{"formula": "Ba2Pt", "sg": "R-3m", "xc": "r2SCAN", "electronic DOS in a window of about ±0.2 eV centered on the Fermi energy [states/eV per atom]": 0.513, "mean Fermi velocity ⟨v_F⟩ [10⁵ m/s]": 4.489, "free-carrier plasma energy averaged over all directions [eV]": 2.592, "Drude ħω_p (ab-plane component) [eV]": 2.564, "unscreened plasma frequency along c [eV]": 2.647, "⟨ρλ⟩ (orientational average) [10⁻¹⁶ Ω m²]": 37.44}
{"formula": "WC-type tantalum(IV) carbide", "sg": "P-6m2", "case": "[11-20], [1-100] shear strain component = +2.25%", "xc": "LDA", "electronic DOS in a window of about ±0.2 eV centered on the Fermi energy [states/eV per atom]": 0.789, "mean Fermi velocity ⟨v_F⟩ [10⁵ m/s]": 3.836, "ΔE vs. the undeformed cell [meV atom⁻¹]": 3.146, "shear component of the stress tensor [GPa]": 3.969}
{"formula": "beta-magnesium silver antimonide", "case": "ε_biax = +2.25% in the (100) plane, all other strains zero", "xc": "PBEsol", "electronic DOS in a window of about ±0.2 eV centered on the Fermi energy [states/eV per atom]": 0.154, "ΔE vs. the undeformed cell [meV atom⁻¹]": 9.404, "average in-plane stress (tensile positive) [GPa]": 2.925}
{"formula": "Cd5SSe2Te2", "sg": "I4mm", "xc": "vdW-DF-C09", "electronic DOS in a window of about ±0.2 eV centered on the Fermi energy [states/eV per atom]": 0.258}